Computed values

crystal, symmetry, system, functional, remark, result, expt.
La2ZnHfO6, R-3, same cell size and shape as La2ZnPtO6, PBEsol, -, ⟨ε∞⟩ 5.155; directionally averaged long-wavelength refractive index 2.270; Δn (ne − no) -0.130, -
SrCuSi, P6_3/mmc, -, LDA, -, average volume per atom 21.3 Å3/atom, -
PdSe2Br6, P-1, -, MACE-MPA-0+D3(BJ) (machine-learned potential), -, lowest optical-branch frequency at the BZ center (negative for an imaginary mode) 34.39 1/cm, -
Nb9FeRu2, C2/m, -, LDA, -, DOS within ~0.4 eV of EF 0.722 states/eV per atom, -
RbTl2NbSe4, I-42m, -, PET-MAD-S 1.6 (machine-learned potential), -, average volume per atom 32.8 Å3/atom, -
ZnCoB, P4/nmm, -, PBEsol, -, average volume per atom 10.0 Å3/atom, -
Cd3Te2Cl2, I2_13, -, HSE06, -, calculated minimum direct band gap 2.451 eV, -
Ba3In2As2P2, C2, -, r2SCAN, -, mean P–neighbor distance (2 nearest neighbors) 2.614 angstrom; mean As–neighbor distance (2 nearest neighbors) 2.693 angstrom, -
VTiSn2C4, P3m1, -, r2SCAN+rVV10, -, DOS within ~0.2 eV of EF 0.321 states/eV per atom, -
TaGeAs, I4mm, -, PBEsol, -, lowest optical-branch frequency at the BZ center (negative for an imaginary mode) 163.3 1/cm, -
V4AgAlC2, P-6m2, -, r2SCAN, -, calculated VBM–CBM gap 0.00 eV, -
Ti2AlCu, P4/mmm, same cell size and shape as Ti2AlAg, HSE12, -, calculated VBM–CBM gap 0.00 eV, -
ordered Cd0.4Zn0.6S0.4Te0.6, R3m, -, PBEsol, without LO-TO splitting, highest Γ-point phonon frequency 311 1/cm, -
Cu2GaSi, P4/mmm, on the lattice of Ni2GaSi, PBEsol, -, DOS within ~0.2 eV of EF 0.368 states/eV per atom; direction-averaged Drude plasma frequency 9.525 eV; basal-plane Drude plasma energy ħω_p 9.111 eV; c-axis unscreened plasma energy 10.30 eV; (ρλ)_avg over directions 5.744 10⁻¹⁶ Ω m²; resistivity–mean free path product in the basal plane 6.141 10⁻¹⁶ Ω m², -
ScTa2Zn6, P6/mmm, -, LDA, -, DOS within ~0.2 eV of EF 0.607 states/eV per atom, -
GeAs2Te4, R-3m, "+2.4% biaxial strain parallel to (0001), zero out-of-plane strain", LDA, -, lowest optical-branch frequency at the BZ center (negative for an imaginary mode) -61.95 1/cm, -
Cs2SeCl4Br2, I4/mmm, -, AM05, -, calculated minimum direct band gap 2.528 eV, -
BeAg2TiS4, I-42m, -1% axial strain in the [100] direction, HSE06, -, c-axis lattice parameter 11.79 angstrom; calculated density 4.103 g/cm3; mean nearest-neighbour distance 2.258 angstrom; shortest center-to-vertex distance in the Ti coordination polyhedron 2.280 angstrom; maximum first-shell Ti–neighbour separation r_max 2.280 angstrom; avg. transverse strain εT 0.402 %, -
2H-SnS2, -, -0.8% axial strain in the [11-20] direction, PBEsol on HSE06 bands + SOC, -, directionally averaged electron mobility at 300 K 60.34 cm²/(V s); electron mobility along the stress direction at 300 K 57.40 cm²/(V s); mean electron mobility transverse to the applied stress at 300 K 61.81 cm²/(V s), "SnS2 (P-3m1): electron mobility = 46 cm²/(V s) (single crystal, 298 K, n-type, vapor transport, annealed 500 C in <1 atm sulfur)"
Li2CdSiSe4, I-42m, -, HSEsol, -, calculated minimum direct band gap 2.970 eV; directionally averaged hole effective mass (harmonic mean) 1.149 m₀, -
VCu, P4/mmm, -, r2SCAN, -, calculated density 7.762 g/cm3; mean distance between the copper site and the 12 closest atoms 2.600 angstrom, -
ZnSb2, Immm, -, HSEsol+SOC, -, calculated VBM–CBM gap 0.00 eV, -
Y2Pt3AuAl2, P3m1, -, LDA, -, formation energy from the elements -1.12 eV/atom, -
YAgTe2, C2/m, -, HSE06, -, calculated minimum direct band gap 1.891 eV, -
TiMn2Ga, Fm-3m, "+2.4% biaxial strain parallel to (001), zero out-of-plane strain", LDA, doubtful, DOS within ~0.2 eV of EF 0.781 states/eV per atom; mean magnitude of the group velocity on the Fermi surface 1.675 10⁵ m/s; spin polarization near the Fermi level -57.54 %; largest atomic spin magnetic moment 1.916 μB, -
Zr2NbN3, P-3m1, -, rev-vdW-DF2, doubtful: it includes the strain energy of another functional's geometry, formation energy from the elements -1.70 eV/atom, -
Sc4Zr2In2ON, I4/mmm, -, r2SCAN, -, DOS within ~0.4 eV of EF 0.649 states/eV per atom; highest Gamma-point phonon wavenumber of the calculated cell 510.5 1/cm; formation energy referenced to the P4/mmm phases of Sc2ZrInO and Sc2ZrInN -2.480 meV per atom, -
V5RuGa2, P-4m2, -, PET-OMAD-S (machine-learned potential), -, lowest optical-branch frequency at the BZ center (negative for an imaginary mode) 127.1 1/cm, -
ordered NiS0.5Te0.5, P-4m2, same cell size and shape as Cu2STe, r2SCAN, -, DOS within ~0.2 eV of EF 1.180 states/eV per atom; mean magnitude of the group velocity on the Fermi surface 3.493 10⁵ m/s, -
NaCdP, P4/nmm, -, rSCAN, -, directionally averaged hole effective mass (harmonic mean) 0.201 m₀, -
TiMoNi2Zn2, P-3m1, -, r2SCAN, -, average volume per atom 12.9 Å3/atom, -
LaZn2Sb, P4/mmm, -, MACE-MPA-0 (machine-learned potential), -, lowest optical-branch frequency at the BZ center (negative for an imaginary mode) -29.50 1/cm, -